{"formula": "Ta2Ru3IrAl2", "sg": "P4mm", "case": "(110) slab, 10.8 Å thick film", "xc": "r²SCAN+SOC", "D(E) averaged from about 0.2 eV below to about 0.2 eV above EF [states/eV per atom]": 0.319}
{"formula": "CuCd2GaS4", "sg": "Cm", "case": "(010) slab, 9.7 Å thick film", "xc": "DFT-PBEsol", "valence band maximum below the vacuum level [eV]": 5.06}